| formula | space group | case | method | remark | result |
|---|---|---|---|---|---|
| diamond cubic silicon | Fd-3m | substitutional Al atom complexed with a Li interstitial defect, charge 0, C3v symmetry, local vibrational mode: the only one, shared by the defect's Al and Li | r²SCAN | - | angle between ⟨111⟩ and the displacement of the defect Al atom 1 deg |
| Cl on O's site in a stack of amorphous ZrO2 between TiN(001) electrodes with 5.2 more O per nm² | - | interface 1, 2.1 Å from the electrode's outermost plane, site bonded to 1 Ti and 2 Zr, 8.6×10¹³ /cm² | HSE06 | one site in one model; includes a wider rearrangement of the stack; another form of the defect shifts it differently; only its sign was checked against measurements | shift of the metal/oxide barrier for electrons (positive toward higher effective work function) -0.38 eV |
| antipolar o-Hf0.25Zr0.75O2 (Pbca) with 3.12% Ba cation substitution compensated by 1.56% vacancies on the O sublattice | - | fully relaxed, single Zr24Hf7BaO63 SQS | r²SCAN | not checked against measurements | energy referenced to the polar Pca21 structure -12.4 meV per formula unit |
| pristine (0001) facet of Ru | - | ordered monolayer of the phosphonic acid C18H39O3P (R-PO(OH)2 → RPO3* + H2, R = octadecyl) | optB88-vdW on rev-vdW-DF2 geometries | this kind of calculation missed its lab check | SAM packing density with the lowest energy per adsorbate (3.17 vs 3.97 vs 4.54) 4.54 molecules/nm² |